Simulation summary

* rocksalt VO in Fm$\bar{3}$m: BEEF-vdW spin contribution to the V magnetic moment 1.92 Bohr magnetons
* Ru$_2$VGe in Fm$\bar{3}$m: r²SCAN+D3 spin contribution to the V magnetic moment 1.03 Bohr magnetons
* D022 VAl$_3$: rev-vdW-DF2 spin contribution to the V magnetic moment 0.00 Bohr magnetons
* lacunar spinel GaV$_4$Se$_8$ in F$\bar{4}$3m: r²SCAN+D4 spin contribution to the V magnetic moment 1.27 Bohr magnetons